FeScO2(OH)2 (Fdd2) was studied in r2SCAN+U, where its net magnetization equals 0.00 μB/atom.

γ-AgI was studied in r2SCAN+rVV10, where its net magnetization equals 0.00 μB/atom.

orthorhombic TlAgTe (Pnma) was studied in HSE06, where its net magnetization equals 0.00 μB/atom.

Within r2SCAN, tetragonal UCo2B2 (I4/mmm) is found to have a net magnetization of 0.00 μB/atom.

monoclinic Si2H5Cl3 (Cm) was studied in r2SCAN+D4, where its net magnetization equals 0.00 μB/atom.

Within r2SCAN, hexagonal K2BaAu3Bi3 (P6_3/mcm) is found to have a net magnetization of 0.00 μB/atom.

Within r2SCAN+rVV10, orthorhombic SbBO3 (P2_12_12_1) is found to have a net magnetization of 0.00 μB/atom.

Within r2SCAN+rVV10, rhombohedral PdPtBr4 (R-3) is found to have a net magnetization of 0.00 μB/atom.

tetragonal SrLa2Fe2O7 (P4_2/mnm) was studied in r2SCAN+U, where its net magnetization equals 0.00 μB/atom.

Within PBEsol, rhombohedral LaPdO3 (R-3c) is found to have a net magnetization of 0.00 μB/atom.

rhombohedral Cr2S3 (R-3) was studied in PBE, where its net magnetization equals 0.00 μB/atom.

Within r2SCAN+D4, triclinic (As2I4)(NH3) (P1) is found to have a net magnetization of 0.00 μB/atom.

Ta5PtB2 (I4/mcm) was studied in PBE, where its net magnetization equals 0.00 μB/atom.

Within PBE, CsBaLuI6 (R3) is found to have a net magnetization of 0.00 μB/atom.

Within r2SCAN, monoclinic MgCoGa2 (C2/m) is found to have a net magnetization of 0.00 μB/atom.

Within r2SCAN+U+rVV10, trigonal FeIrBr6 (P-31c) is found to have a net magnetization of 0.00 μB/atom.

orthorhombic Hf2Zr3Sn2Sb2 (Cmcm) was studied in r2SCAN+rVV10, where its net magnetization equals 0.00 μB/atom.

Within r2SCAN+rVV10, hexagonal Cs3Ru2Cl9 (P6_3/mmc) is found to have a net magnetization of 0.00 μB/atom.

Within PBE0, hexagonal BaPb2F6 (P-62m) is found to have a net magnetization of 0.00 μB/atom.

Within r2SCAN, orthorhombic SrRhSn2 (Cmcm) is found to have a net magnetization of 0.00 μB/atom.

Within r2SCAN, orthorhombic UFeSi (Pnma) is found to have a net magnetization of 0.00 μB/atom.

pyrite-type MgTe2 (Pa-3) was studied in r2SCAN+rVV10, where its net magnetization equals 0.00 μB/atom.

Ca2CoGaO5 (C2) was studied in r2SCAN, where its net magnetization equals 0.22 μB/atom.

Within r2SCAN, triclinic Cu3MoO6 (P1) is found to have a net magnetization of 0.00 μB/atom.